Calculated properties

ωB97M-V//ωB97X-D3(BJ) gives gaseous Si(OH)(OEt)3 (name: triethoxy(hydroxy)silane) (remark: not checked against measurements) a first vertical ionization energy of 10.15 eV and an adiabatic IP of 9.42 eV. PBE0-D3(BJ)//ωB97X-D3(BJ) gives gaseous RuCl2Br2 (name: dibromodichlororuthenium) (remark: not checked against measurements) a first vertical ionization energy of 9.18 eV, an adiabatic IP of 9.14 eV, a vertical electron affinity EA_v of 2.95 eV, an adiabatic electron affinity Eea of 3.99 eV and an anion vertical detachment energy of 4.48 eV.